{"formula": "In2Ga2AsSb3", "sg": "R3m", "case": "Zn substituting for In (site 2 of 2), 1 in 8", "xc": "PBE", "DOS within ~0.4 eV of EF [states/eV per atom]": 0.139}
{"formula": "NbW2MoS8", "sg": "P-6m2", "xc": "PBE", "remark": "doubtful", "DOS within ~0.4 eV of EF [states/eV per atom]": 0.187}
{"formula": "cubic Ta3HfC4", "sg": "Pm-3m, no. 221", "case": "neutral Ta-on-Hf antisite (Ta_Hf), 32-atom host supercell", "xc": "PBE", "remark": "doubtful", "DOS within ~0.4 eV of EF [states/eV per atom]": 0.329}
{"formula": "trigonal MoNb2TiN4", "sg": "P-3m1, no. 164", "case": "C on the N site (C_N) (next to 3 Mo and 3 Nb), with 25% carbon", "xc": "PBEsol", "DOS within ~0.4 eV of EF [states/eV per atom]": 0.459}
{"formula": "monoclinic ordered Si2.5Ge0.5C2", "sg": "Cm, no. 8", "case": "As on the C site (As_C) (site 3 of 4), 1 out of 12", "xc": "r2SCAN", "DOS within ~0.4 eV of EF [states/eV per atom]": 0.122}
{"formula": "trigonal TiZrHfN3", "sg": "P3m1, no. 156", "case": "neutral Ti vacancy (V_Ti), 24-atom host supercell", "xc": "PBE", "DOS within ~0.4 eV of EF [states/eV per atom]": 0.304}
{"formula": "ScSn2", "sg": "I41/amd", "xc": "optB86b-vdW", "DOS within ~0.4 eV of EF [states/eV per atom]": 0.486}
{"formula": "tetragonal AlW2Si3", "sg": "P4mm, no. 99", "xc": "LAK", "DOS within ~0.4 eV of EF [states/eV per atom]": 0.301}
{"formula": "orthorhombic WTaO4", "sg": "Cmmm, no. 65", "case": "Br on the O site (Br_O) (next to 2 Ta and 1 W), with 12.5% bromine", "xc": "r2SCAN", "DOS within ~0.4 eV of EF [states/eV per atom]": 0.356}
{"formula": "monoclinic GeSiCSn", "sg": "Cm, no. 8", "xc": "PBE", "DOS within ~0.4 eV of EF [states/eV per atom]": 0.141}
{"formula": "monoclinic W2Nb5TiC4", "sg": "Pm, no. 6", "xc": "r2SCAN", "DOS within ~0.4 eV of EF [states/eV per atom]": 0.382}
{"formula": "WMoO4", "sg": "Cmmm", "xc": "PBE", "DOS within ~0.4 eV of EF [states/eV per atom]": 0.333}